Computed values

| Crystal | Space group | System | Functional | Remark | Result |
|---|---|---|---|---|---|
| Be2Ge2AsP3 | C2 | lithium substitutional on beryllium | HSE | - | (0/−1) thermodynamic transition level above the valence band edge 0.04 eV; (0/−1) thermodynamic transition level below the conduction band edge 1.45 eV |
| V2O3(SeO3)2 | P21/c | carbon substitutional on oxygen, site 4e at 0.06 0.54 0.84 | r2SCAN+rVV10 with HSE06 band edges | further charges may be stable | (+4/+2) thermodynamic transition level above the valence band edge 1.95 eV; (+4/+2) thermodynamic transition level below the conduction band edge 1.35 eV; (+2/+1) thermodynamic transition level above the valence band edge 2.20 eV; (+2/+1) thermodynamic transition level below the conduction band edge 1.10 eV |
| RbZn4(BO3)3 | P2/c | Li on Zn's site, site 4g at 0.49 0.15 0.12 | r2SCAN with HSE06 band edges | further charges may be stable | (0/−1) thermodynamic transition level above the valence band edge 1.53 eV; (0/−1) thermodynamic transition level below the conduction band edge 3.24 eV |
| CuHg2AlTe4 | Pmn21 | fluorine substitutional on tellurium, site 2a at 0 0.14 0.65 | r2SCAN+rVV10 with HSE06 band edges | - | (+1/−1) thermodynamic transition level above the valence band edge 0.39 eV; (+1/−1) thermodynamic transition level below the conduction band edge 0.62 eV |
| ordered CdSe0.75S0.25 | Pmn21 | fluorine substitutional on selenium, site 4b at 0.25 0.33 0.12 | HSE | - | (+1/0) thermodynamic transition level above the valence band edge 1.70 eV; (+1/0) thermodynamic transition level below the conduction band edge 0.02 eV |
| SrAgAsO4 | Cmcm | strontium-on-silver antisite | r2SCAN with HSE06 band edges | - | (+1/0) thermodynamic transition level above the valence band edge 3.07 eV; (+1/0) thermodynamic transition level below the conduction band edge 0.06 eV |
| ZnWO3F2 | Cmcm | aluminum substitutional on zinc | r2SCAN with HSE06 band edges | further charges may be stable | (+1/0) thermodynamic transition level above the valence band edge 4.48 eV; (+1/0) thermodynamic transition level below the conduction band edge 0.56 eV |
| GaN | - | complex of a carbon substitutional on gallium and a boron substitutional on gallium | HSE | - | (+2/+1) thermodynamic transition level above the valence band edge 0.59 eV; (+2/+1) thermodynamic transition level below the conduction band edge 2.61 eV |
| m-HfO2 | - | complex of lithium in an interstitial position and a tin substitutional on hafnium | HSE | - | (+1/−1) thermodynamic transition level above the valence band edge 4.28 eV; (+1/−1) thermodynamic transition level below the conduction band edge 1.41 eV |
| Li8N2Te | I41md | lithium vacancy defect, site 16c at 0.19 0.25 0.55 | HSE | further charges may be stable | (0/−1) thermodynamic transition level above the valence band edge 0.42 eV; (0/−1) thermodynamic transition level below the conduction band edge 2.97 eV |
| CdPtGeO5 | C2/c | holmium substitutional on cadmium | r2SCAN with HSE06 band edges | further charges may be stable; 4f levels left out | (+1/0) thermodynamic transition level above the valence band edge 1.75 eV; (+1/0) thermodynamic transition level below the conduction band edge 0.61 eV |
| Cd4BeSe5 | I-4 | interstitial Be | HSE | further charges may be stable | (+2/+1) thermodynamic transition level above the valence band edge 1.89 eV; (+2/+1) thermodynamic transition level below the conduction band edge 0.08 eV; (+1/0) thermodynamic transition level above the valence band edge 1.95 eV; (+1/0) thermodynamic transition level below the conduction band edge 0.02 eV |